Compound	Space group	System	Functional	Remark	Result
K2CdSnS4	I-42m	(100)-oriented surface, 15.4 Å film	MVS	-	EA 3.18 eV
YAuGa6	P4/mmm	Y_Ga (q = 0) (next to 5 Ga), 32-atom cell, from the pure elements	AM05	doubtful: it includes the strain energy of another functional's geometry	ΔE_f -0.04 eV